First-principles data

Task: estimate the GGA-PBE result for SiGe3N4O2 (space group P1) (remark: doubtful).
Answer: harmonic mean of the directional hole effective masses 2.515 m_0

As measured, ZnTe (F-43m) has a hole mass of 0.65 m_e (zincblende, 300 K).
Q: What does RPBE give for ZnTe (space group F-43m)?
A: The harmonic mean of the directional hole effective masses is 0.185 m_0.

Q: What does DFT-LDA give for ordered ZnSe0.5Te0.5 (space group P3m1)?
A: The harmonic mean of the directional hole effective masses is 0.204 m_0, the GH is 27.08 GPa, the E_Hill is 70.83 GPa, the elastic constant C11 is 99.07 GPa and the elastic constant C12 is 45.27 GPa.

Q: What does GLLB-SC give for a sheet of ZrSn2S6 (space group C2/m) (1 layer)?
A: The harmonic mean of the directional hole effective masses is 0.455 m_0.

Q: What does GGA-PBE give for Sr3TiMoO8 (space group R3m)?
A: The harmonic mean of the directional hole effective masses is 1.575 m_0.

Task: estimate the DFT-LDA result for Cd2Ag2AsPO8 (space group Amm2).
Answer: harmonic mean of the directional hole effective masses 2.161 m_0, maximum zone-centre vibrational frequency of the computational cell 1017 cm-1 and CdAgPO4–CdAgAsO4 mixing energy (Cmcm endmembers as reference) 4.250 meV per atom

Task: estimate the DFT-LDA result for H5AsP2O10 (space group P-1) (remark: doubtful).
Answer: harmonic mean of the directional hole effective masses 6.335 m_0

Task: estimate the GGA-PBE result for MgCd2ZnTe2Se2 (space group P1).
Answer: harmonic mean of the directional hole effective masses 0.215 m_0 and MgCd2ZnTe4–MgCd2ZnSe4 mixing energy (I-4 endmembers as reference) 8.729 meV per atom

Task: estimate the DFT-LDA result for NaLiTaNbO6 (space group R3).
Answer: harmonic mean of the directional hole effective masses 2.491 m_0 and NaLiNb2O6–NaLiTa2O6 mixing energy (R3 endmembers as reference) 1.242 meV per atom

Task: estimate the vdW-DF result for MoSeTe (space group Cm).
Answer: harmonic mean of the directional hole effective masses 1.406 m_0

Task: estimate the GGA-PBE result for Y2Sc3InN6 (space group Cm).
Answer: harmonic mean of the directional hole effective masses 0.523 m_0 and Sc5InN6–Y5InN6 mixing energy (C2/m endmembers as reference) 36.38 meV per atom

Task: estimate the LDA (VWN) result for a 2D sheet of 3R-tungsten disulphide (1-layer slab).
Answer: harmonic mean of the directional hole effective masses 0.417 m_0